Computed values

## CuNiSr$_{2}$P$_{2}$ (No. 187), neutral interstitial P (P$_\text{i}$), 24-atom cell
vdW-DF-cx results
N(E) within ~0.4 eV of E$_{F}$: 0.309 states/eV per atom

## Bi$_{4}$AuPd$_{2}$ (No. 166)
MACE-MPA-0 (machine-learned potential) results
bulk elastic modulus: 61 GPa

## Ru2RhAl3 (P-3m1), (10-10) surface, 10.9 Å film
HSE12s results
remark: doubtful: it includes the strain energy of another functional's geometry
surface formation energy: 2.96 J/m²

## RuMoNb$_{3}$(010) slab (No. 63), 16.1 Å film
hybrid DFT (HSE06) results
work function: 4.09 eV

## CrTi$_{2}$Si$_{2}$ (No. 127)
DFT (PBEsol) results
volume per atom: 13.8 Å^3/atom

## VNbB (No. 139)
rVV10+SOC results
bulk elastic modulus: 232 GPa

## 2H graphite (C), Cl substitutional (Cl$_\text{C}$) (site 2 of 2), 2.78% Cl
LC-ωPBE results
remark: doubtful: a missing or small moment may come from starting with too little spin, or none
net spin magnetisation per cell: 0.000 μB
max. atomic spin moment m$_{s}$: 0.000 μB

## ZnRh$_{4}$Sc$_{3}$ (No. 166)
DFT (r2SCAN) results
lattice parameter a: 4.459 Å
lattice parameter c: 21.78 Å
ρ$_{calc}$: 8.130 g/cc
mean nearest-neighbor separation: 2.661 Å
shortest interatomic distance d$_{min}$: 2.618 Å

## SrAgGe3 (I4mm)
PBEsol+D3(BJ) results
N(E) within ~0.2 eV of E$_{F}$: 0.280 states/eV per atom

## CoIr$_{3}$Ru$_{3}$ (No. 160)
PET-OMat-S (machine-learned potential) results
single-crystal elastic constant C44: 158.7 GPa
Voigt-Reuss-Hill Poisson ratio ν$_{VRH}$: 0.235
polycrystalline longitudinal sound velocity: 5.725 km/s
polycrystalline shear wave velocity: 3.370 km/s
θ$_{D}$ from the mean sound velocity: 464.1 K

## Mo2Pt4Ni3 (C2/m)
hybrid DFT (HSE06) results
N(E) within ~0.4 eV of E$_{F}$: 0.404 states/eV per atom

## Ga$_{2}$ZnCu$_{2}$Se$_{3}$S$_{2}$ (No. 8)
DFT (PBEsol) results
median energy of optical excitations: 4.275 eV
E$_{mix}$ (ref. Cu$_{2}$ZnGa$_{2}$S$_{5}$ and Cu$_{2}$ZnGa$_{2}$Se$_{5}$, both Cm): -1.129 meV atom⁻¹

## ZrRuAl (P31m), Cd substituting for Al, 1 in 9
MS-PBEl results
remark: doubtful: it includes the strain energy of another functional's geometry
ΔE$_{sub}$: 1.44 eV

## In$_{3}$AuNi$_{2}$Y$_{3}$ (No. 157), Sc at the Y position (Sc$_\text{Y}$), 1 in 9
r²SCAN+SOC results
ΔE$_{sub}$: 0.32 eV

## MnCuBr$_{6}$ (No. 12), Bi at the Cu position (Bi$_\text{Cu}$), 1 in 4
SOGGA11 results
net spin magnetisation per cell: 13.58 μB
max. atomic spin moment m$_{s}$: 2.951 μB

## Ti2Sn (P63/mmc), Pd substituting for Sn, 1 in 12
HISS results
N(E) within ~0.4 eV of E$_{F}$: 0.450 states/eV per atom